Calculations on Th4N4ClF3 in Cm with DFT-PBEsol yield a mean electron mass of 0.68 m_e. Calculations on HgZn3STe3 in R3m with SevenNet-l3i5 (machine-learned potential) yield a shear modulus (Hill average) of 15.16 GPa, a Young's modulus (Hill average) of 40.67 GPa, an elastic constant C11 of 63.93 GPa, an elastic constant C12 of 32.76 GPa, an elastic constant C13 of 27.39 GPa and an elastic constant C33 of 82.07 GPa. Calculations on cubic boron nitride (under uniaxial strain of -1% in the [111] direction) with non-SCC DFTB (tight binding) yield an energy relative to the unstrained cell of 1.395 meV/atom and a uniaxial stress, positive in tension of -7.186 GPa. Calculations on cubic ordered Sn0.5Si0.5 in F-43m with optB86b-vdW yield a theoretical band gap of 0.44 eV. With DFT-HSE06, we obtain for tetragonal Ba4LiZn intermetallic in P4/mmm an energy of formation of -0.05 eV/atom. With optB88-vdW, we obtain for tetragonal TaPd2 intermetallic in I4/mmm (remark: doubtful: it includes the strain energy of another functional's geometry) an energy of formation of -0.46 eV/atom. With DFT-PBEsol, we obtain for tetragonal MoRu2RhAl2 intermetallic in P4mm a lowest optical phonon at the zone centre (negative if imaginary) of 124.8 cm⁻¹. With N12, we obtain for monoclinic Sc3Hf2ZrIr6 intermetallic in C2/m (remark: doubtful: it includes the strain energy of another functional's geometry) an energy of mixing from ScHfIr2 and ScZrIr2 in the Cmmm structure of 0.270 meV/atom.